DFT results

| Crystal | Space group | Method | Remark | top zone-centre optical mode [cm-1] |
|---|---|---|---|---|
| PbSi₆C₃Ge₄ | Cm, No. 8 | SevenNet-0 (machine-learned potential) | without LO-TO splitting | 694 |